DFT results

r²SCAN ΔSCF on r²SCAN+rVV10 geometries gives a C atom (in C3H8N; bonded to 3 H and N) of the adsorbed product of the step Hf(NEtMe)4 → Hf(NEtMe)3* + NEtMe* on bare TiN(100) (coverage 0.86 per nm²) (remark: not checked against measurements; the product may have lower forms) an initial-state part of the C 1s shift (relative to C bonded to 3 H and N in gaseous Hf(NEtMe)4, a mean over 4 such atoms, after adding the adsorbate-free surface's work function) of -0.02 eV.
r²SCAN ΔSCF on r²SCAN+rVV10 geometries gives a C atom (bonded to H and 2 C; one of 5 alike) of intact adsorbed aniline on unpassivated germanium (100) in the p(2×2) tilted-dimer structure (θ = 0.78 nm⁻²) (remark: not checked against measurements) an initial-state part of the C 1s shift (relative to C bonded to H and 2 C in gaseous aniline, a mean over 5 such atoms) of 1.70 eV.